Computed values

crystal, space group, case, method, remark, result, measured
Ga4Ir2Sc(0001) surface, R-3m, 13.8 Å film, DFT-r2SCAN, -, density of states within about 0.2 eV of the Fermi energy 0.500 states/eV per atom, -
Co12W2Ta, I4/m, -, PET-OMat-S (machine-learned potential), -, Debye characteristic temperature from elastic data 426.7 K, -
germanium diiodide, P6_3mc, "isolated sheet, 4 layers", rev-vdW-DF2, -, me* 0.24 m0, -
Sc4CSe3, Cmmm, -, r²SCAN+SOC, -, density of states within about 0.4 eV of the Fermi energy 0.349 states/eV per atom, -
Zn6Cd2SeSTe6, Cm, -, DFT-HSE06, -, V/N 28.5 A^3/atom, -
TiAu2, I4/mmm, -, AM05, -, density of states within about 0.4 eV of the Fermi energy 0.763 states/eV per atom; spin polarisation in the vicinity of the Fermi level 15.96 %; largest single-site spin moment (m_max) 0.228 μB, -
chalcopyrite cadmium tin arsenide, -, "Mo_Cd defect, 1 in 8", DFT-r2SCAN, -, lattice parameter along the a axis 6.106 Å; cell length c 12.08 Å; mean dopant–neighbour distance over the 4 closest atoms 2.441 Å; relative change in volume per atom -0.848 %, -
SnTi2S4Te2, Cm, -, HSE06+D3(BJ), -, V/N 22.5 A^3/atom, -
Ge2Bi3SbTe8, P1, -, SCAN+rVV10, -, calculated widest DOS gap near the Fermi level EF 0.528 eV; calculated energy gap between occupied and unoccupied states 0.528 eV, -
TcCs2F6, P-3m1, "K_Cs defect, 25% K", DFT-PBEsol, -, density of states within about 0.4 eV of the Fermi energy 0.931 states/eV per atom, -
K2MoCl4Br2, C2/m, -, HISS, -, calculated bandgap 2.19 eV, -
Ga4InAs5(100) surface, I-4m2, 6.1 Å film, HISS+SOC, -, calculated bandgap 0.94 eV, "Ga0.8In0.2As (alloy, F-43m): band gap = 1.13 eV (film, 300 K, direct, epitaxial single crystal on (100) GaAs, n = 1e17 to 1e18 cm-3, electroreflectance)"
CuMgSb, Cmc2_1, -, TASK, -, density of states within about 0.4 eV of the Fermi energy 0.041 states/eV per atom, -
CaMg2Y3, P4/mmm, "(110) surface, 10.6 Å film", SG4, -, calculated bandgap 0.00 eV, -
BiIn2Au2(100) surface, Cmc2_1, 8.6 Å film, r²SCAN+SOC, -, density of states within about 0.2 eV of the Fermi energy 0.391 states/eV per atom, -
BaGaTaO5, C2/c, "P substituting for O (site 1 of 3), 1 in 20", DFT-PBEsol, -, calculated energy gap between occupied and unoccupied states 0.723 eV, -
SbTe, P-3m1, -, r²SCAN+D3(BJ), -, lattice parameter along the a axis 4.294 Å; cell length c 24.26 Å, "a = 4.26, c = 23.9 Å (BiSe type)"
NiGdP, P6_3/mmc, -, MS0, -, density of states within about 0.4 eV of the Fermi energy 0.375 states/eV per atom; spin polarisation in the vicinity of the Fermi level 32.27 %; largest single-site spin moment (m_max) 6.946 μB, -
Sn2Au2PdSb2, C2/m, -, DFT-r2SCAN, -, enthalpy of formation -0.21 eV per atom, -
delta′-dititanium nitride(101) surface, -, 3.7 Å film, DFT-HSE06, "doubtful: the k-mesh, or the interpolation on it, may be too coarse", E_vac − EF 2.80 eV, -
AlMgCa, C2/m, "neutral Mg_Al defect, 36-atom cell, from the pure elements", DFT-HSE06, doubtful: it includes the strain energy of another functional's geometry, formation enthalpy 0.37 eV, -
WMoNb2Ta8, I4/mmm, -, vdW-DF, doubtful: it includes the strain energy of another functional's geometry, mixing energy relative to Ta4NbW and Ta4NbMo in the P4/mmm structure 0.720 meV/atom, -
Pd3AuTe8, C2/m, "As substituting for Au, 1 in 4", r²SCAN+SOC, doubtful: it includes the strain energy of another functional's geometry, energy of substitution 0.39 eV, -
AlMo2Nb2C3, P6_3/mmc, -, DFT-HSE06, -, density of states within about 0.4 eV of the Fermi energy 0.359 states/eV per atom; shear modulus (VRH average) 130.7 GPa; Young's modulus E in the Hill approximation 333.6 GPa; elastic stiffness constant C11 489.9 GPa; elastic stiffness constant C12 149.9 GPa; elastic stiffness constant C13 142.3 GPa, -
TiZr2C, P-6m2, -, MS-B86bl, "doubtful: the average over energy may be far from the value at the Fermi level itself, and can even change the other way", density of states within about 0.4 eV of the Fermi energy 0.814 states/eV per atom, -
ZnAgAu4Mg2, P4/mmm, "In_Mg defect (14-fold site), 1 in 8", DFT (LDA), -, density of states within about 0.4 eV of the Fermi energy 0.269 states/eV per atom, -
Zr7HfTi, P-6m2, -, DFT-HSE06, -, calculated bandgap 0.00 eV, -
CoRbKF6, F-43m, -, DFT-r2SCAN, -, V/N 16.1 A^3/atom, -
Na2HOBr, P2_1/m, -, DFT-HSE06, -, shortest interatomic distance 0.961 Å, -
Ni2Pd3CoFe6, P4mm, "Cu_Pd defect (site 3 of 3), 16.7% Cu", DFT-PBEsol, -, density of states within about 0.4 eV of the Fermi energy 0.874 states/eV per atom; spin polarisation in the vicinity of the Fermi level -49.38 %; net spin magnetisation per cell 40.02 μB; largest single-site spin moment (m_max) 2.824 μB, -
Fe5Pt, R-3m, -, DFT-PBEsol, not the ground state; without LO-TO splitting, highest phonon wavenumber at q = 0 (without LO–TO splitting) 312 cm^-1, -
pilsenite (Bi4Te3), -, "Sr_Bi defect (6-fold site), 1 in 16", r²SCAN+D3(BJ)-ATM, -, energy of substitution -3.14 eV, -